Formula; Space group; System; Functional; Remark; Result
orthorhombic ordered Si0.5Ge0.125Sn0.375; Pmm2; neutral missing germanium atom (V(Ge)), 32-atom cell; DFT (r2SCAN); -; "average outward displacement of the defect's nearest neighbors -0.195 angstrom; maximum host-atom displacement Δr_max 0.471 angstrom"
LaY3In2; -; (110) film, about 9 Å thick ({10-10} on the underlying hexagonal axes), with Ga for the outermost In; DFT (PBEsol); -; "average nearest-neighbor distance 2.973 angstrom; distance between the outermost atomic planes 7.422 angstrom; distance from a substituted site to the nearest host atom in the film 2.844 angstrom"
tetragonal SrPdMnGe2; I-4m2; -; DFT (LDA); -; "density of states within about 0.4 eV of the Fermi energy 0.628 states/eV per atom; spin polarisation in the vicinity of the Fermi level 5.08 %; maximum local spin moment 3.073 μB"
tetragonal YMnGe(001) surface; P4/nmm; 14.3 Å film; DFT (PBEsol); -; E_vac − EF 2.96 eV
tetragonal Mg5Rh4Pt; P4/mmm; zinc replacing platinum (Zn(Pt)), 1 in 4; SOGGA; -; density of states within about 0.4 eV of the Fermi energy 0.608 states/eV per atom
InGa3AlP5; Cm; -; MS-B86bl; -; hole effective mass (harmonic mean over directions) 0.400 mₑ
tetragonal Pd2AgGa(110) surface; P4/mmm; 6.2 Å film; DFT (r2SCAN); -; "average nearest-neighbor distance 2.601 angstrom; film thickness t from the outermost nuclear positions 4.441 angstrom; shortest interatomic distance 2.479 angstrom"
monoclinic W2Co3Pt4; C2/m; -; DFT (r2SCAN); doubtful: it includes the strain energy of another functional's geometry; E_form -0.15 eV per atom
rhombohedral PtAu8Ag6; R-3; -; PET-OMAD-S (machine-learned potential); -; E_form 0.03 eV per atom
FePt4Pd; P4/mmm; (101) surface, 10.6 Å film; hybrid DFT (HSE06); -; magnetic moment per atom 0.89 Bohr magnetons per atom
SnGe5Si2; I-4; Sb substituting for Sn, 1 in 5; optB86b-vdW; -; calculated highest occupied to lowest unoccupied eigenvalue gap 0.000 eV
rhombohedral SrCa8Pd6; R-3; -; DFT (r2SCAN); -; "lattice parameter a 8.695 angstrom; cell length c 18.24 angstrom; calculated density 4.366 g/cm^3; average nearest-neighbor distance 3.000 angstrom; shortest interatomic distance 2.988 angstrom"
orthorhombic ordered Cd0.2Zn0.8S0.4Se0.6(100) surface; Imm2; 3.9 Å film; hybrid DFT (HSE06); -; calculated band gap 3.33 eV
tetragonal Co2Ni(001) surface; I4_1/amd; 20.7 Å film; DFT (PBEsol); -; E_vac − EF 4.80 eV
tetragonal BaSnSO2; P4/mmm; -; DFT (r2SCAN); doubtful: the cell and its end members may not have kept one structure; mixing energy relative to BaSnO3 and BaSnS3 in the Pm-3m structure 203.5 meV per atom
triclinic Sc4Al4SO11; P1; close pair; DFT (r2SCAN); -; "calculated max. energy gap near EF 3.770 eV; calculated highest occupied to lowest unoccupied eigenvalue gap 3.770 eV"
tetragonal HfGaAl(100) surface; P4/nmm; 3.8 Å film; DFT (PBEsol); doubtful; density of states within about 0.2 eV of the Fermi energy 0.973 states/eV per atom
BaCuCrAs2; I-4m2; (100) surface, 4.1 Å film; hybrid DFT (HSE06); doubtful; calculated band gap 0.46 eV
rhombohedral Ba4N2HBr; R-3m; neutral missing hydrogen atom (V(H)), 32-atom cell, from the pure elements; SCAN+rVV10; doubtful: it includes the strain energy of another functional's geometry; ΔEf 1.06 eV
tetragonal MgRuNi2C; P4/mmm; iron replacing ruthenium (Fe(Ru)), 1 in 6; MACE-MPA-0 (machine-learned potential); -; substitution energy E_sub 0.03 eV
monoclinic ordered Ga0.375Al0.625As; Pm; -; DFT (r2SCAN); -; "lattice parameter a 8.030 angstrom; b-axis length 4.015 angstrom; cell length c 11.33 angstrom"
trigonal VSn4S5Se5; P3m1; neutral lithium interstitial (Li(i)), 45-atom cell, from the pure elements; rVV10; -; ΔEf -1.80 eV
orthorhombic MgMnZn6(010) surface; Amm2; 12.4 Å film; DFT (r2SCAN); doubtful: it includes the strain energy of another functional's geometry; specific surface energy 1.00 J m-2
Mo2AlSiGe2; Amm2; -; hybrid DFT (HSE06); doubtful: it includes the strain energy of another functional's geometry; mixing energy relative to MoAlGe and MoSiGe in the I4mm structure -9.895 meV per atom
triclinic ordered NbWS2.5Se1.5; P1; chlorine replacing selenium (Cl(Se)) (site 1 of 3), 1 in 6; PET-MAD-S 1.6 (machine-learned potential); doubtful: it includes the strain energy of another functional's geometry; substitution energy E_sub 0.36 eV
tetragonal CaAu4Ag2; I4/mmm; -; DFT (r2SCAN); -; E_form -0.38 eV per atom
rhombohedral Sc4NiPt3Se14; R-3m; -; mBEEF; doubtful: it includes the strain energy of another functional's geometry; mixing energy relative to Sc2Ni2Se7 and Sc2Pt2Se7 in the Fd-3m structure 3.875 meV per atom
ScNi2Si; P63/mmc; neutral Si interstitial, 32-atom cell; DFT (r2SCAN); -; density of states within about 0.4 eV of the Fermi energy 0.462 states/eV per atom
ZrNbAlC; P-6m2; -; DFT (PBEsol); -; E_form -0.65 eV per atom
orthorhombic NbPtPd4; Cmmm; -; r2SCAN+rVV10+SOC; -; atomic volume 15.1 Å3/atom
trigonal CsNaPbF6; P312; -; DFT (PBEsol); -; E_form -2.40 eV per atom
orthorhombic TiRuSi; Pnma; neutral missing titanium atom (V(Ti)), 24-atom cell; rMS-RPBEl; doubtful: the average over energy may be far from the value at the Fermi level itself, and can even change the other way; density of states within about 0.4 eV of the Fermi energy 0.586 states/eV per atom